Simulation summary

crystal, symmetry, case, functional, remark, result
CoSi, P213, "S trapped at a vacancy of Si, S next to 7 Co and 6 Si", r²SCAN, -, Bader charge of S -0.64 e; Bader volume of S 12.6 Å³
bare Ge(100) slab with p(2×2) dimer buckling, -, "S atom (bonded to H and C, and to Ge of the surface) of intact adsorbed MeSH, coverage 0.78 per nm²", r2SCAN on r2SCAN+rVV10 geometries, "less sure, as electrons probably drifted into a level that the hole pulls down", "Bader charge of S (with the core hole, counting its charge) -0.09 e; adsorbate's gain of Bader electrons with the core hole (which overstates the charge transfer) 0.47"